Simulation summary

Within hybrid DFT (HSE06), the Ga_Rh^0 defect (6-fold site) in Ga1 Rh5 S8 in F222 (28-atom supercell, referenced to the pure elements) (remark: doubtful: it includes the strain energy of another functional's geometry) is found to have a formation energy of -0.47 eV.
The N_i^0 defect in Pd3 S2 Tl2 in R-3m (28-atom supercell, referenced to the pure elements) was studied in DFT (LDA) (remark: doubtful: it includes the strain energy of another functional's geometry), where its formation energy equals 1.47 eV.
Within DFT (PBEsol), a neutral Nb-on-Zr antisite (site 2 of 2) in Zr2Ti2NbN5 in R3m (40-atom cell, from the pure elements) is found to have a formation energy of 1.25 eV.
Within hybrid DFT (HSE06), the v_N^0 defect (next to 1 Al and 3 Ga) in Al1 Ga5 N6 in C222 (24-atom supercell, referenced to the pure elements) (remark: doubtful: it includes the strain energy of another functional's geometry) is found to have a formation energy of 4.44 eV.
The v_Sr^0 defect in Al2 Sr1 Te4 in I422 (28-atom supercell, referenced to the pure elements) was studied in DFT (r2SCAN), where its formation energy equals 5.93 eV.
Within hybrid DFT (HSE06), the v_O^0 defect (next to 2 Bi) in Ba4 Bi3 O12 Sc1 in Im-3m (40-atom supercell, referenced to the pure elements) (remark: doubtful: it includes the strain energy of another functional's geometry) is found to have a formation energy of 1.08 eV.
The v_As^0 defect (site 4 of 7) in Al6 As7 B1 in R3m (56-atom supercell, referenced to the pure elements) was studied in hybrid DFT (HSE06) (remark: doubtful: it includes the strain energy of another functional's geometry), where its formation energy equals 4.18 eV.
Within hybrid DFT (HSE06), a neutral Pt vacancy (site 2 of 7) in Pt7PdGe2Si6 in Pm (32-atom cell, from the pure elements) (remark: doubtful: it includes the strain energy of another functional's geometry) is found to have a formation energy of 2.72 eV.
Within optB86b-vdW, the v_Ti^0 defect (site 4 of 4) in C1 N6 Ti7 in C2/m (42-atom supercell, referenced to the pure elements) (remark: doubtful: it includes the strain energy of another functional's geometry) is found to have a formation energy of 3.55 eV.
A neutral Cd interstitial in CdZn7S7Se in Pm (32-atom cell, from the pure elements) was studied in vdW-DF-cx (remark: doubtful: it includes the strain energy of another functional's geometry), where its formation energy equals 3.17 eV.
Within DFT (r2SCAN), a neutral P-on-Ta antisite (site 1 of 3) in Ta3Nb3AsP5 in Cm (36-atom cell, from the pure elements) is found to have a formation energy of 4.33 eV.
Within DFT (PBEsol), the v_Te^0 defect (site 4 of 4) in Cd4 Se1 Te4 Zn1 in Cm (30-atom supercell, referenced to the pure elements) is found to have a formation energy of 2.37 eV.
The v_C^0 defect (next to 6 Ta) in C5 Mo1 Ta2 Zr2 in C2/m (30-atom supercell, referenced to the pure elements) was studied in DFT (PBEsol), where its formation energy equals 0.36 eV.
Within DFT (PBEsol), the v_O^0 defect (5-fold site) in Au1 O2 Sr1 in C2/m (24-atom supercell, referenced to the pure elements) is found to have a formation energy of 2.45 eV.
Within PET-OMAD-S (machine-learned potential), the Cd_i^0 defect in Cd1 Cs2 F6 K1 in C2/m (30-atom supercell, referenced to the pure elements) is found to have a formation energy of -4.29 eV.
Within DFT (r2SCAN), the Pt_Cr^0 defect in Cr2 Fe1 Pt9 in P4/mmm (48-atom supercell, referenced to the pure elements) is found to have a formation energy of 1.49 eV.
The v_Si^0 defect in Pt1 Rh1 Si2 Y1 in I-4m2 (25-atom supercell, referenced to the pure elements) was studied in DFT (PBEsol), where its formation energy equals 2.62 eV.
Within DFT (r2SCAN), the H_i^0 defect in Co4 Hf1 Zn8 in C2/m (26-atom supercell, referenced to the pure elements) is found to have a formation energy of 0.04 eV.
A neutral Zn-on-Al antisite in Zn2CrAl3O8 in R-3m (28-atom cell, from the pure elements) was studied in hybrid DFT (HSE06) (remark: doubtful: it includes the strain energy of another functional's geometry), where its formation energy equals 6.30 eV.
The v_K^0 defect (site 1 of 2) in Fe1 K3 O9 Ta2 in P-3m1 (30-atom supercell, referenced to the pure elements) was studied in r2SCAN+rVV10, where its formation energy equals 4.98 eV.
Within MS-PBEl, the Si_Ge^0 defect (site 1 of 2) in Ge1 Si7 in R3m (supercell size: 48 atoms, chemical potential limit: Ge-rich) (remark: doubtful: it includes the strain energy of another functional's geometry) is found to have a formation energy of -0.10 eV.
The v_La^0 defect (next to 4 Ge, 4 La, 8 Ni and 6 P) in Ge1 La2 Ni4 P3 in P4mm (30-atom supercell, referenced to the pure elements) was studied in PET-OMat-S (machine-learned potential), where its formation energy equals 3.88 eV.
A neutral Pt vacancy in MoPtNi4 in F-43m (24-atom cell, from the pure elements) was studied in DFT (PBEsol), where its formation energy equals 3.13 eV.
Within vdW-DF3-opt2, the Bi_Te^0 defect (next to 1 Bi, 1 Ge and 2 Sb) in Bi1 Ge1 Sb1 Te4 in P2 (28-atom supercell, referenced to the pure elements) (remark: doubtful: it includes the strain energy of another functional's geometry) is found to have a formation energy of 0.57 eV.